crystal, symmetry, system, method, remark, ΔE_f [eV]
Na2H4AlO4Cl, "P4/nmm, no. 129", "neutral sodium-on-aluminum antisite, supercell size: 48 atoms, reference: pure elements", r2SCAN+D4, -, 9.66
Pd7InSb2As2, C2/m, "neutral Pd vacancy (6-fold site), 48-atom cell, from the pure elements", r²SCAN, -, 1.49
Fe4Pt3Pd, P4/mmm, "neutral Pt-on-Fe antisite, 32-atom cell, from the pure elements", r2SCAN+rVV10, doubtful: it includes the strain energy of another functional's geometry, 0.08
MoVS2Se2, "P-6m2, no. 187", "neutral selenium-on-sulfur antisite, supercell size: 24 atoms, reference: pure elements", r2SCAN+rVV10, -, 0.36
AgCu2Al, "P4mm, no. 99", "neutral silver-on-copper antisite (8-fold site), supercell size: 32 atoms, reference: pure elements", HSE06, doubtful: it includes the strain energy of another functional's geometry, 0.59
CoNiGe4, "Fmmm, no. 69", "neutral vacant nickel site, supercell size: 24 atoms, reference: pure elements", SOGGA, doubtful: it includes the strain energy of another functional's geometry, 1.14
W3VS7Se, "P3m1, no. 156", "neutral vacant tungsten site (site 3 of 3), supercell size: 36 atoms, reference: pure elements", PET-OMat-S (machine-learned potential), doubtful: it includes the strain energy of another functional's geometry, 4.76
WRh6Sn, P4/mmm, "neutral W vacancy, 32-atom cell, from the pure elements", r²SCAN, -, 3.77
Zr3PdNiCuAl3, "P-6, no. 174", "neutral vacant aluminum site, supercell size: 27 atoms, reference: pure elements", PET-OMat-S (machine-learned potential), -, 2.63
NaLuPd6O8, Pm-3, "neutral Pd vacancy, 32-atom cell, from the pure elements", PBEsol, -, 1.18
Zr2TiNi9, "P4/mmm, no. 123", "neutral vacant zirconium site, supercell size: 48 atoms, reference: pure elements", PET-OMat-S (machine-learned potential), -, 3.04
RbKAuSb, "P2_1/m, no. 11", "neutral vacant rubidium site, supercell size: 32 atoms, reference: pure elements", r²SCAN, -, 1.50
Zr5C2N3, I4/mmm, "neutral C vacancy, 50-atom cell, from the pure elements", PET-OMat-S (machine-learned potential), -, 1.48
CsClF2, Pnnm, "neutral Cl vacancy, 32-atom cell, from the pure elements", HSE06, doubtful: it includes the strain energy of another functional's geometry, 2.42
RuPt2, I4/mmm, "neutral Ru vacancy, 27-atom cell, Ru-rich", PBEsol, -, 0.88
NbCr4Ga, "F-43m, no. 216", "neutral chromium-on-gallium antisite, supercell size: 24 atoms, reference: pure elements", r2SCAN+rVV10, -, 0.99
VCl2I, "Amm2, no. 38", "neutral native iodine interstitial, supercell size: 32 atoms, reference: pure elements", SevenNet-0 (machine-learned potential), doubtful: it includes the strain energy of another functional's geometry, 0.96
Pd12Ag3Cu, "P4/mmm, no. 123", "neutral silver-on-palladium antisite (site 5 of 5), supercell size: 32 atoms, reference: pure elements", r²SCAN, -, -0.10
Ti2VSi3, "Amm2, no. 38", "neutral silicon-on-titanium antisite (site 1 of 2), supercell size: 36 atoms, reference: pure elements", LDA, doubtful: it includes the strain energy of another functional's geometry, 0.73
Cd2OS, "Pnma, no. 62", "neutral vacant sulfur site, supercell size: 32 atoms, reference: pure elements", HSE06, doubtful: it includes the strain energy of another functional's geometry, 2.14
Nb2W3Mo2, "R-3m, no. 166", "neutral tungsten-on-molybdenum antisite, supercell size: 28 atoms, reference: pure elements", PBEsol, -, 0.09
Mg2Ir5CoB2, P4/mbm, "neutral Ir vacancy (4-fold site), 40-atom cell, from the pure elements", MACE-MPA-0 (machine-learned potential), -, 1.74
Y4Ag, I4/m, "neutral Y interstitial, 25-atom cell, Ag-rich", MS0, doubtful: it includes the strain energy of another functional's geometry, 2.49
Ga4AlP4As, "I-4m2, no. 119", "neutral native gallium interstitial, supercell size: 50 atoms, reference: pure elements", rSCAN, doubtful: it includes the strain energy of another functional's geometry, 3.93